PtMg$_2$Ba (Cmcm, No. 63) by PBE → shear modulus 20 GPa, Young's modulus 51 GPa
Ga$_4$Li (I4/m, No. 87) by PBE → shear modulus 14 GPa, Young's modulus 37 GPa
Al$_3$BO$_6$ (P2$_1$, No. 4) by r²SCAN → shear modulus 146.2 GPa, Young's modulus 362 GPa
MoAlO$_4$ (C2/m, No. 12) by r2SCAN+U → shear modulus 66.4 GPa, Young's modulus 178 GPa
Ag$_2$Tl$_2$TeS (Pm, No. 6) by r2SCAN+rVV10 → shear modulus 8 GPa, Young's modulus 22 GPa
Li5GaPb (R3m) by r²SCAN → shear modulus 23.3 GPa, Young's modulus 55 GPa
AuCd$_2$TlTe$_3$ (Cmcm, No. 63) by r2SCAN+rVV10 → shear modulus 13 GPa, Young's modulus 35.2 GPa
Ho2ReIrB4 (Pmn21) by PBE → shear modulus 124 GPa, Young's modulus 310 GPa